With HSE06, we obtain for AgPb2Br5 [C2/c] (at 1.5 GPa) a computed smallest direct gap of 3.017 eV.
Calculations on CaCdHgF6 [Imm2] (with the lattice vectors of SrCaHgF6) with PBEsol yield a static permittivity of 12.8.
With LAK, we obtain for WRuNi2 [I-4m2] a density of states within about 0.2 eV of the Fermi level of 0.748 states/eV per atom and a mean Fermi velocity of 3.091 10⁵ m/s.
Calculations on ordered AgBTe0.5SSe0.5 [C2] (+2.4% (001) biaxial strain) with GLLB-SC yield a computed smallest direct gap of 2.263 eV.
With HSE06, we obtain for CuAlBi [P63mc] a lowest optical phonon at the zone centre (negative if imaginary) of 24.58 cm⁻¹.
Calculations on La2NiZn [Fm-3m] (with the lattice vectors of Y2NiZn) with r²SCAN+rVV10 yield a net moment of 0.00 μB/atom.
Calculations on Au3NbS3Te [R3m] with LDA yield a mean electron mass of 0.28 m_e.
With PBEsol, we obtain for CdWN2 [P63mc] (on the lattice of ZnWN2) a lowest optical phonon at the zone centre (negative if imaginary) of -52.34 cm⁻¹.
Calculations on KTlGeCl6 [F-43m] with r2SCAN yield a computed band gap of 2.36 eV.
Calculations on SrZnP [C2/m] with PBEsol+D3(BJ) (remark: doubtful) yield a hole mass (harmonic mean over directions) of 0.616 m_e.
Calculations on ordered Al0.6In0.4As [Imm2] with HSE06 yield a volume of 24.9 Å³/atom.
Calculations on NaGeCl3 [R3c] (+2.25% biaxial strain in the (0001) plane) with r²SCAN+D3(BJ)-ATM yield a volume of 29.2 Å³/atom.
Calculations on AgCuCl6 [R-3] with HSE06 (remark: doubtful: a missing or small moment may come from starting with too little spin, or none) yield an energy of formation of -0.05 eV/atom.
With r2SCAN, we obtain for InGa2N2As [P3m1] (at 5 GPa) (remark: without LO-TO splitting) a top optical phonon of 666 cm-1.
With mBEEF, we obtain for Pb2CdS2Se [Cm] a hole mass (harmonic mean over directions) of 0.766 m_e.
With PET-OMAD-S (machine-learned potential), we obtain for ordered Cd0.2Hg0.8Te [I-4] an elastic constant C44 of 15.95 GPa, a Poisson's ratio (Hill average) of 0.382, a longitudinal speed of sound in a polycrystal of 2.616 km/s, a transverse speed of sound in a polycrystal of 1.142 km/s and an elastic Debye temperature of 117.9 K.